DFT results

CaI2 in R-3m by r2SCAN+rVV10 => crystal density 4.02 g/cm^3, energy above the lowest-energy combination of other phases -702 meV/atom, atomisation energy per atom 3.55 eV/atom; vs experimental value: CaI2 (P-3m1): cohesive energy 221.3 kcal/mol; CaI2 (hexagonal, P-3m1): density 4 g/cm³
vacancy-ordered double perovskite rubidium hexabromotellurate in Fm-3m, #225 by r2SCAN+rVV10 => crystal density 4.22 g/cm^3, energy above the lowest-energy combination of other phases -82 meV/atom, atomisation energy per atom 2.64 eV/atom
Si: the Si(001) surface with 1 N and 1 H added, and 3 Si removed, structure 13a755 by our DFT code (PBEsol) => energy relative to the initial configuration -1.37 eV
RbBa$_3$N$_3$Te$_3$ in P2/m, #10 by DFT-HSE06 => computed direct band gap 2.39 eV
β-lead fluoride by DFT-r2SCAN => crystal density 7.84 g/cm^3, energy above the lowest-energy combination of other phases -196 meV/atom, atomisation energy per atom 4.08 eV/atom; vs experimental value: density 7.76 g/cm³ (fluorite, single crystal, 298 K, X-ray density); PbF2 (PbCl2 type, Pnma): cohesive energy 244.2 kcal/mol
Heusler MnNi$_2$Ge in Fm-3m, #225 by DFT-PBE => atomic volume 12.2 Å^3/atom
ZnTe, doped with 10^17.4 cm⁻³ P, grown at 1000 °C with anion share 0.5 and 10^0 bar of hydrogen, annealed at 400 °C by VASP (PBEsol with hybrid band edges) (remark: in holes, at the solubility limit) => doping limit in cm⁻³ (log10) 19.15
CdPd$_2$Y$_5$ in I4/mcm, #140, interstitial H ($\mathrm{H_{i}}$) by DFT-r2SCAN => binding energy for single-H insertion 1.21 eV, lattice volume expansion due to a single hydrogen interstitial -0.2 Å³, change in total magnetic moment of the cell on adding one H atom -1.33 μB